MoTaS₂Se₂ (R3m, No. 160), Ta_Mo[0], 24-atom cell by r²SCAN+D3(BJ) => density of states within about 0.4 eV of the Fermi level 0.437 states/eV per atom
Mo₂W(101̄0) surface (P3̄m1, No. 164), 15.3 Å film by r²SCAN => density of states within about 0.2 eV of the Fermi level 0.570 states/eV per atom